{"formula": "gas-phase dissociative ionization e⁻ + CoCp(CO)2 → Co(CO)2 + Cp⁺ + 2 e⁻", "xc": "ωB97M-V//ωB97X-D3(BJ)", "remark": "not checked against measurements; unsure, as CCSD(T) disagrees", "thermochemical onset at 0 K [eV]": 11.65}